When planar-constrained hexagonal h-GaN with 16.7% of the cations replaced by Zn and 16.7% by Si (fully relaxed, single Ga₃₂Zn₈Si₈N₄₈ SQS) is calculated with HSE06 on r²SCAN+rVV10 geometries (remark: not checked against measurements), the energy relative to the wurtzite phase is 484.3 meV per formula unit.
When the gas-phase protolysis Pt(CH2CHCH2)2 + HCl → Pt(CH2CHCH2)Cl + CH3CHCH2 is calculated with PBE0-D3(BJ)//ωB97X-D3(BJ) (remark: the same calculation in ωB97M-V missed its lab check on transition metals' reaction enthalpies), the reaction enthalpy at 298 K is -18.1 kJ/mol.
We ran r2SCAN on an O atom (bonded to 1 In and 3 Zn; 3.68 Å from the defect) at an O vacancy (charge +2; the missing O was bonded to 1 In, 1 Ga and 2 Zn; nearest metals Zn at 1.8 Å, In at 2.3 Å, Zn at 2.5 Å, Zn at 3.0 Å and Ga at 3.1 Å) in amorphous mixed oxide of indium, gallium and zinc in the atomic proportions 1:1:2 (remark: such values missed their lab check; a learned potential made the glass; includes a lasting rearrangement of the glass) and found that its quadrupole coupling C_Q of ¹⁷O is 2.24 MHz and its field-gradient asymmetry η is 0.46.
We ran PBEsol on Al-substituted Pbca ZrO₂ (antipolar orthorhombic), Al/(all cations) = 6.25%, compensating O vacancy site fraction = 1.56% (epitaxial constraint: polar phase (001), biaxial strain 0%, orientation of lowest energy for this phase, 1 SQS, Zr₃₀Al₂O₆₃) (remark: not checked against measurements) and found that its shortest edge of the pseudocubic cell is 5.010 Å, its middle edge of the pseudocubic cell is 5.033 Å and its longest edge of the pseudocubic cell is 5.241 Å.
When the splitting of surface-bound SiH₂ into surface-bound SiH and one hydrogen adatom on the silicon/titanium-terminated (131) face of C54 TiSi₂ (a-axis shortest, c-axis longest) is calculated with harmonic transition-state theory on optB88-vdW//rev-vdW-DF2 (remark: the same calculation in rev-vdW-DF2 missed its lab check on barriers), the log10 of the forward rate constant in s⁻¹ (200 °C) is 10.2, the log10 of the forward rate constant in s⁻¹ (300 °C) is 10.7, the log10 of the forward rate constant in s⁻¹ (400 °C) is 11.2 and the log10 of the backward rate constant in s⁻¹ (300 °C, per site at unit coverages) is 10.6.
When an O atom (bonded to 2 In and 1 Zn; 3.17 Å from the defect) at interstitial H (charge +1; as a hydroxyl; nearest metals Zn at 2.5 Å, In at 2.6 Å, Ga at 2.9 Å, Zn at 2.9 Å and Zn at 3.1 Å) in non-crystalline InGaZnO₄ formed by cooling at 3 kelvin per picosecond is calculated with r2SCAN (remark: not checked against measurements; a learned potential made the glass; includes a lasting rearrangement of the glass; without the cell's charged background, about 0.2 eV higher per unit of positive charge; with the core hole its sign may differ), the initial-state O 1s binding-energy shift (relative to its element's mean in the defect-free film) is -0.19 eV and the initial-state O 1s binding-energy shift (relative to the same atom without the defect) is 0.27 eV.
We ran ωB97M(2)//PBE0-D3(BJ) on the gas-phase reaction Sc(SiH3)3 → Sc(SiH3)2 + SiH3 (remark: not checked against measurements) and found that its bond dissociation enthalpy at 298 K is 210.1 kJ/mol.
When the gas-phase dissociative ionization e⁻ + CF3OH → CF3O⁺ (much stretched) + H + 2 e⁻ (parent molecule: trifluoromethanol) is calculated with PBE0-D3(BJ)//ωB97X-D3(BJ) (remark: DFT may falsely share the charge between the ion's pieces), the thermochemical threshold energy at 0 K is 17.61 eV.
When the gas-phase dissociative ionization e⁻ + TiF2(NMe2) → TiF2⁺ + NMe2 + 2 e⁻ is calculated with PBE0-D3(BJ)//ωB97X-D3(BJ) (remark: not checked against measurements), the thermochemical threshold energy at 0 K is 11.47 eV.
We ran HSE06 on r²SCAN geometries on an O atom (bonded to 1 In and 2 Ga at 1.84 to 2.24 Å) in amorphous In-Ga-Zn oxide (In:Ga:Zn = 2:2:1) (defect-free, quenched sample 8) (remark: such values missed their lab check; a learned potential made the glass) and found that its quadrupole coupling C_Q of ¹⁷O is -4.88 MHz.
We ran ωB97M-V/SMD//B3LYP-D4 on the aqueous cleavage of the Si-O bond of SiF3-OSiH3 (a cluster model of SiO2) by H3PO4 (3 further explicit waters, etchant at 1 mol/L, associative path) (remark: this method missed its lab check; in ωB97M-V/SMD it lies below a neighboring minimum, so is no barrier from that side) and found that its Gibbs energy of the first transition state relative to the separated reactants (Si-O forms, 25 °C) is 23.4 kJ/mol and its Gibbs energy of the third transition state relative to the separated reactants (H transfer, 25 °C) is 15.1 kJ/mol.
When the model's 5 O atoms bonded to two W and two Zr in the orthorhombic Hf0.5Zr0.5O2 in a stack of metal–insulator–metal stack of o-Hf₀.₅Zr₀.₅O₂ and two W(001) contacts, enriched in oxygen by 6.0 atoms per nm² is calculated with PBEsol on r²SCAN geometries (remark: atoms' shifts narrowly missed their lab check; one small model of the interface; the stack has a lower, rebuilt form; the shift's zero is unsure by a few tenths of an eV), the mean initial-state O 1s binding-energy shift (relative to the mean line 3 to 5.5 Å from the metal in the orthorhombic Hf0.5Zr0.5O2) is 0.55 eV, the lowest initial-state O 1s binding-energy shift (relative to the mean line 3 to 5.5 Å from the metal in the orthorhombic Hf0.5Zr0.5O2) is -0.04 eV and the highest initial-state O 1s binding-energy shift (relative to the mean line 3 to 5.5 Å from the metal in the orthorhombic Hf0.5Zr0.5O2) is 0.92 eV.
When an O atom (bonded to 1 Ga and 3 Zn; 3.09 Å from the defect) at an O vacancy holding one H (charge -1; as H on metal; the missing O was bonded to 2 In and 2 Zn; nearest metals Zn at 2.0 Å, In at 2.1 Å, In at 2.3 Å, Zn at 2.4 Å and Ga at 2.7 Å) in amorphous mixed oxide of indium, gallium and zinc in the atomic proportions 2:1:2 is calculated with r2SCAN (remark: such values missed their lab check; a learned potential made the glass; it may ionize in a larger cell; metals trap two of the electrons, and in HSE06 such forms are almost never as stable as charge +1), the quadrupole coupling C_Q of ¹⁷O is -1.65 MHz and the field-gradient asymmetry η is 0.54.
When the reaction Ni(acac)* + Cl* → NiCl(acac)(g) at the added Ni atom (originally bonded to 4 Cl) on NiCl₂(101̄4) with an extra NiCl₂ formula unit (simulation cell with a 1.44 nm² cross-section parallel to the surface) is calculated with ωB97M-V//r²SCAN+rVV10 (remark: not checked against measurements), the desorption energy of the etch product is 1.96 eV.
We ran transition-state theory on optB88-vdW//r²SCAN+rVV10 on the reaction CH3S* → CH3* + S* at a full inhibitor layer of methanethiol (bound by MeSH → CH3S* + ½ H2; 6.2 per nm²) on pristine TiN(100) (cell footprint 1.78 nm²) (remark: r2SCAN+rVV10 missed its lab check on layers' densities and losses; the products may lie far above their lowest places) and found that its log10 of the reverse rate constant in s⁻¹ (250 °C) is 6.1.
When a two-atom system of uncharged O and Mg in free space (putative electronic ground state) is calculated with scalar-relativistic r²SCAN, the highest occupied orbital energy (0.7 Å apart) is -4.47 eV, the highest occupied orbital energy (0.8 Å apart) is -4.45 eV, the highest occupied orbital energy (0.9 Å apart) is -4.45 eV, the highest occupied orbital energy (1 Å apart) is -4.57 eV, the highest occupied orbital energy (1.1 Å apart) is -4.72 eV and the highest occupied orbital energy (1.2 Å apart) is -4.93 eV.